DFT results

crystal	space group	functional	structural energy difference relative to the C2/c form [meV/atom]
alpha-cristobalite SiO2	P41212	PET-OMAD-S (machine-learned potential)	-1.45